DFT results

| formula | space group | system | theory | remark | result |
|---|---|---|---|---|---|
| substitutional N at the O site in a-InGaZnO with In:Ga:Zn = 2:1:1 | - | at the oxygen site bound to zinc at 1.91 and 1.95 Å and to indium at 2.18 and 2.28 Å prior to defect formation | r²SCAN | a learned potential made the glass; not checked against measurements, and a related check on crystals missed; one site in one model | transition level ε(1−/1+) measured from the VBM 0.68 eV |
| individual Cl atom on the (110) surface of Mo | - | - | transition-state theory on RPBE with r2SCAN+rVV10's prefactor | the same calculation in r2SCAN+rVV10 missed its lab check on barriers; only a scale, as the barrier is under 3 kT | surface-diffusion hop rate per path, lowest-barrier direction, 400 °C 3.7e+11 s⁻¹ |
| ScAl | Pm-3m | fluorine diffusing interstitially, F surrounded by 1 Al and 2 Sc at the rate-determining saddle point for three-dimensional diffusion | r²SCAN | rough, from a coarse k-mesh | relaxation volume 16.3 Å^3 |
| La-doped polar orthorhombic ZrO2 (Pca2₁) with La on 12.5% of cation sites and charge-compensating vacancies on 3.12% of O sites | - | no applied stress, random alloy modelled by one Zr28La4O62 SQS, single-domain, axis convention: 1 the longest axis, 3 parallel to P on the fluorite-referenced branch | HSE06 | not checked against measurements; the polar phase is strongly distorted | piezoelectric tensor component e31 -0.70 C/m2; piezoelectric tensor component e32 -0.79 C/m2; piezoelectric tensor component e15 0.01 C/m2; piezoelectric tensor component e24 0.64 C/m2 |
| Y-doped polar orthorhombic ZrO2 (Pca2₁) with Y on 12.5% of cation sites and charge-compensating vacancies on 3.12% of O sites | - | (111) film, 0% biaxial strain, one Zr28Y4O62 SQS | r²SCAN | not checked against measurements; a more distorted form of the stress-free polar phase is lower | ⟨ε^S⟩, static relative permittivity 26.2; ε⊥ (static, normal to the film plane, fixed strain) 25.3; average ion-clamped dielectric constant ε∞ 4.83; static dielectric constant along the long a axis at fixed strain 21.2; static dielectric constant along b at fixed strain 26.3; static dielectric constant along the polar c axis at fixed strain 31.2 |
| copper | Fm-3m | freestanding 1.86-nm-thick (111)-oriented thin film, 9-atomic-layer-thick film | PBEsol on rescaled r2SCAN geometries | not checked against measurements | energy ΔE above the bulk crystalline phase (T = 0 K) 0.123 eV/atom; excess energy normalized by the nominal surface area at 0 K 1.61 J m⁻² |
| the gas-phase reaction SnMe3(SiMe3) → SnMe3 + SiMe3 | - | - | PBE0-D3(BJ) | - | Sn-L bond length in the reactant (L = leaving ligand, bound through Si) 2.577 angstrom; total Wiberg-Mayer bond order to the leaving ligand 0.89; relaxed force constant (1/compliance constant) of the scissile bond 132 N/m; Bader charge of the leaving ligand in the reactant -0.01 e; vertical electronic dissociation energy (unrelaxed fragments) 283 kJ mol⁻¹ |
| the gas-phase reaction SiF4(thf) → SiF4 + THF | - | thf: tetrahydrofuran | ωB97M-V//PBE0-D3(BJ) | not checked against measurements | ΔH_diss(298 K) of the bond 25.8 kJ mol⁻¹; Gibbs free energy of reaction at 298 K and 1 bar -18 kJ mol⁻¹; Gibbs free energy of reaction at 500 K and 1 bar -50 kJ mol⁻¹; Gibbs free energy of reaction at 700 K and 1 bar -82 kJ mol⁻¹ |
| bare CoSi2(111), ending in a Si-Co-Si trilayer | - | surface Co atom (bonded to 7 Si, and to Al of the adsorbate; 0.6 Å below the adsorbate-free surface's top heavy atom; one of 2 alike) beside reacted AlHMe2 (split into CH3Al (on Co and Si), H (on Co and Si) and CH3 (on Si)), coverage 0.91 per nm² | r2SCAN+rVV10 | other products may be lower | minimum Co–Si bond length 2.24 angstrom; distance from Co to its farthest bonded Si neighbor 2.36 angstrom; Co–Al(ads) bond length 2.72 angstrom |
| reduced-density amorphous InGaZnO4 (ρ = 5.53 g cm⁻³) | - | O atom (of a hydroxyl; neighbours Ga at 1.87 Å (which has 4 O), In at 2.22 Å (6 O); H at 0.980 Å; 0.98 Å from the defect) at interstitial H (charge +1; as a hydroxyl; nearest metals Ga at 2.4 Å, In at 2.7 Å, Ga at 2.8 Å, Zn at 2.9 Å and Ga at 2.9 Å), 1 eV line broadening, absolute energy scale set by the measured peak of ZnO | LAK with a full core hole on r2SCAN geometries | such values missed their lab check; a learned potential made the glass | onset energy of the oxygen K-edge NEXAFS spectrum at the 0.25 Mb level 534.12 eV; centre of gravity of the oxygen K-edge X-ray absorption spectrum over 528–548 eV 539.40 eV; energy of the sole O K-edge XANES peak 537.5 eV |
| aluminum nitride | P63mc | ordered alloy formed by replacing 1 out of every 8 Al atoms with Fe, hexagonal wurtzite, P3m1-symmetric Al7FeN8 simulation cell with no net charge | RPBE | - | average lattice parameter a referred to the host unit cell 3.161 angstrom; average c-axis length normalized to the host unit cell 5.077 angstrom |
| gaseous SnFCl3 | - | - | PBE0-D3(BJ) | - | coordination bond length Sn-F, central atom to ligand 1.894 angstrom; coordination bond length Sn-Cl, central atom to ligand 2.281 angstrom; intrinsic atomic orbital charge on the central Sn 1.54 e; net atomic charge of the central tin atom by Bader partitioning 2.23 e |
| amorphous multicomponent oxide with In, Ga and Zn cations in a mole ratio of 1:3:6 | - | Ga atom (neighbours O at 1.85, 1.88 and 1.90 Å; nearest metal In at 3.06 Å; 2.57 Å from the defect) with the most spin in its sphere at an O vacancy holding one H (charge 0; as H on metal; the missing O was bonded to 2 In, 1 Ga and 1 Zn; nearest metals In at 1.9 Å, Zn at 2.0 Å, Ga at 2.6 Å, In at 2.6 Å and Zn at 3.0 Å) | LAK on r2SCAN geometries | a learned potential made the glass; this form is never the stable one in HSE06 | s contribution to the local spin moment in the PAW sphere 0.138 electrons; p component of the local spin magnetization in the PAW sphere 0.117 electrons; local d spin magnetization in the PAW sphere 0.001 electrons |
| amorphous SiO2 with 4.1 OH per 100 Å² of surface | - | reaction [C2H2N3]* + Ru(EtCp)2 → EtCp* + [C2H2N3]Ru(EtCp) (Ru(EtCp)2 = bis(ethylcyclopentadienyl)ruthenium) at a full inhibitor layer of 1,2,4-triazole (bound by triazole + OH* → C2H2N3* + H2O; 3.4 per nm²), 1.45 nm² of surface per supercell | r2SCAN+rVV10 | not checked against measurements; one patch of a glass that a learned potential made; the by-product is still bonded; the slab has a lower form | reaction energy to the intermediate prior to byproduct loss, referenced to infinitely separated reactants 1.19 eV |
| the reaction Hf(NH2)I4* → Hf(NH)I4* + H* on Hf/N-terminated HfN(100) | - | - | harmonic transition-state theory on RPBE//rev-vdW-DF2 | the program warned about an electronic state | log10 of the rate constant of the forward reaction in s⁻¹ at 200 °C -0.4; log10 of the rate constant of the forward reaction in s⁻¹ at 300 °C 1.9; log10 of the rate constant of the forward reaction in s⁻¹ at 400 °C 3.5; log10 of the reverse rate constant in s⁻¹ at 300 °C, per site at unit coverages -3.3 |
| β-Si3N4(0001) with 6.0 NH2 and 6.0 NH per nm² | - | band of the Si-N stretch of NH2 bonded to Si (mixed with the motion of the slab's own bonds; 3 modes per cell) at the reacting site before the step N-H* + MoCl5 → N-MoCl4* + HCl, 1.5 nm² cell | r2SCAN+rVV10 | such values missed their lab check in r2SCAN+rVV10 | harmonic band position averaged over modes with intensities as weights 833 cm-1; harmonic vibrational frequency upon H-to-D isotopic substitution 790 cm-1 |
| bond cleavage in gaseous MoO2Cl(NH2)⁻ yielding MoO2(NH2)⁻ and a neutral Cl atom | - | - | ωB97M-V//ωB97X-D3(BJ) | not checked against measurements; a structure keeps a stray imaginary mode | E_diss at 0 K 4.47 eV |
| tungsten carbide | P-6m2 | manganese substitutional on carbon | r²SCAN | - | Mn Bader charge -0.25 e; Mn magnetic moment 0.0 μ_B; relaxation volume 9.3 Å^3; minimum Mn-C distance 2.10 angstrom; minimum Mn-W distance 2.23 angstrom |
| elementary step *CH3CH2CH2 → *CH3CH2CH + *H on the Si/Ti-terminated (131) facet of TiSi2 (C54 structure, a < b < c) | - | - | harmonic transition-state theory on RPBE//rev-vdW-DF2 | - | log10 of the rate constant of the forward reaction in s⁻¹ at 200 °C 5.5; log10 of the rate constant of the forward reaction in s⁻¹ at 300 °C 6.8; log10 of the rate constant of the forward reaction in s⁻¹ at 400 °C 7.8; log10 of the reverse rate constant in s⁻¹ at 300 °C, per site at unit coverages 6.4 |
| gas-phase dissociation GaCl3(SMe2) → GaCl3 + Me2S | - | - | r2SCAN-D4//ωB97X-D3(BJ) | not checked against measurements | bond dissociation energy (BDE) at 0 K 1.21 eV |
| amorphous In-Zn oxide (In:Zn = 1:3) | - | O atom (bonded to 3 In and 1 Zn; to 2 In and 1 Zn without the defect; 3.57 Å from the defect) at an O vacancy (charge +2; the missing O was bonded to 4 In; nearest metals In at 2.2 Å, In at 2.5 Å, In at 2.6 Å, In at 2.6 Å and Zn at 2.9 Å) | r²SCAN | not checked against measurements; a learned potential made the glass; without the cell's charged background, about 0.2 eV higher per unit of positive charge; with the core hole its sign may differ | O 1s BE shift (initial state only) vs. mean O BE of the defect-free film -0.20 eV; initial-state contribution to the O 1s binding energy shift, referenced to the same atom with no defect present 0.27 eV |
| scandium trialuminide | Pm-3m | C bound to the Al vacancy, vacancy creation plus C insertion beside 3 Al and 2 Sc, CH4 dissociating to supply C and give off H2, removed Al at the pure element's chemical potential | PBEsol on rescaled r2SCAN geometries | not checked against measurements | E_sol (no ZPE) 3.88 eV; ZPE-corrected solution energy (ZPE from r2SCAN) 3.34 eV |
| molybdenum phosphide | P-6m2 | free-standing [0001] NW (diameter 0.76 nm), 10 atoms per unit cell, composition Mo5P5 | RPBE on rescaled r2SCAN geometries | not checked against measurements | energy ΔE above the bulk crystalline phase (T = 0 K) 0.820 eV/atom; excess energy normalized by the nominal surface area at 0 K 1.71 J m⁻² |
| ZrF4 (β polymorph), (100) surface | - | reaction Zr* + F* + SiCl4(g) → ZrCl* + SiFCl3(g) at a top Zr atom (originally bonded to 6 F), periodic surface cell, 1.54 nm² in area | ωB97M-V//r2SCAN+rVV10 | not checked against measurements | reaction energy ΔE for taking up the ligand -0.25 eV |
| aqueous cleavage of the Ga-O bond of Ga(OH)2(H2O)-OSn(OH)3 (a cluster model of an oxide of In, Ga, Zn or Sn, such as IGZO or ITO) by HF with H3O⁺ | - | with 3 extra waters treated explicitly, 1 mol L⁻¹ preassembled etchant, metal first coordinates the incoming group | LC-ωPBE-D3(BJ)/SMD//B3LYP-D4 | this method missed its lab check; the change with temperature is unreliable; the metal has fewer neighbors than in many solids, so may react far more easily than its film; the metal may hold too few waters; ωB97M-V's barriers on metals are below measured ones; forms with a further bridge, which can be much lower, were left out | log10 of the reaction rate per bond in 1/s from the Eyring equation at 80 °C with the preassociated etchant complex at 1 M 9.0 |
| aluminum arsenide | - | chlorine substitutional on arsenic, 1×10²⁰ cm⁻³ of defects in the +2 charge state, neglecting phonon-carrier scattering | r2SCAN + T-matrix and Boltzmann transport | this method missed its lab check on dopants that give free carriers; the defect's scattering is probably a little low; rough, as an atom is too loosely held to be harmonic | average defect scattering rate of 0.5 THz phonons from the force-constant difference alone 14 ns⁻¹; average defect scattering rate of 1 THz phonons from the force-constant difference alone 17 ns⁻¹; average defect scattering rate of 1.5 THz phonons from the force-constant difference alone 22 ns⁻¹; average defect scattering rate of 2 THz phonons from the force-constant difference alone 10 ns⁻¹; average defect scattering rate of 3 THz phonons from the force-constant difference alone 36 ns⁻¹; average defect scattering rate of 4 THz phonons from the force-constant difference alone 33 ns⁻¹ |
| atomic H adsorbed on θ-TaN(0001), with a full layer of NH in the places of the next N | - | coverage 1.12 per nm² | rev-vdW-DF2 | not checked against measurements; an idealized termination | adsorption energy, negative when adsorption is favourable -2.40 eV; adsorption energy relative to ½ H2 0.03 eV |
| ring-closed CH(SiI)CHCHCHCH adsorbed on the silicon-terminated (10-12) face of TaSi2 | - | - | optB88-vdW//rev-vdW-DF2 | the same calculation in rev-vdW-DF2 missed its lab check | E_f (vs. HI(g), SiH4(g), CH4(g), H2(g)) 3.67 eV |
| surface step CH3NC(CH)O* + O* → CH3NC(C)O* + OH* on the (10-11) face of ruthenium | - | - | harmonic transition-state theory on optB88-vdW//rev-vdW-DF2 | the same calculation in rev-vdW-DF2 missed its lab check on barriers | log10 of the forward rate coefficient in s⁻¹ per surface site at 200 °C, for unit coverages of the reactants 0.5; log10 of the forward rate coefficient in s⁻¹ per surface site at 300 °C, for unit coverages of the reactants 2.7; log10 of the forward rate coefficient in s⁻¹ per surface site at 400 °C, for unit coverages of the reactants 4.3; log10 of the reverse rate constant in s⁻¹ at 300 °C, per site at unit coverages 4.6 |
| the reaction MoI4* + Si* → MoI3* + SiI* on Si-terminated hexagonal MoSi2(10-11) | - | - | harmonic transition-state theory on r2SCAN+rVV10//rev-vdW-DF2 | the same calculation in rev-vdW-DF2 missed its lab check on barriers; the surface itself rearranges; a lower path, on which other bonds change too, may exist | log10 of the forward rate coefficient in s⁻¹ per surface site at 200 °C, for unit coverages of the reactants 2.7; log10 of the forward rate coefficient in s⁻¹ per surface site at 300 °C, for unit coverages of the reactants 4.4; log10 of the forward rate coefficient in s⁻¹ per surface site at 400 °C, for unit coverages of the reactants 5.7; log10 of the reverse rate constant in s⁻¹ at 300 °C, per site at unit coverages 2.0 |
| Ga atom inserted into amorphous SiBCN containing 8% H | - | mean over the most stable site of each cell | r²SCAN | not checked against measurements; the glass is a bond-switching model; the guest binds to a flaw of the glass in some cells; a charge between them is left out, as it didn't stay on the guest | transition level ε(1+/3+) measured from the VBM 0.04 eV |
| amorphous In-Ga-Zn oxide (In:Ga:Zn = 2:3:1) | - | O atom (bonded to 1 In, 1 Ga and 1 Zn; 3.01 Å from the defect) at an O vacancy holding one H (charge -1; as H on metal; the missing O was bonded to 1 In, 2 Ga and 1 Zn; nearest metals Zn at 1.5 Å, Ga at 1.8 Å, Ga at 2.1 Å, Zn at 2.6 Å and In at 3.6 Å) | r²SCAN | not checked against measurements; a learned potential made the glass; metals trap two of the electrons, and in HSE06 such forms are almost never as stable as charge +1; without the cell's charged background, about 0.2 eV higher per unit of positive charge; with the core hole its sign may differ | O 1s BE shift (initial state only) vs. mean O BE of the defect-free film -0.50 eV; initial-state contribution to the O 1s binding energy shift, referenced to the same atom with no defect present -0.18 eV |